| Crystal | Case | Theory | Remark | Solute segregation energy at the as-cleaved fracture surface, no redistribution to more stable sites, relative to a substitutional site in bulk Ir (negative means attraction to the surface) [eV] |
|---|---|---|---|---|
| Ag at a Σ = 5 (001) twist boundary in fcc Ir | one impurity atom per 0.74 nm² | r2SCAN | not checked against measurements | -1.78 |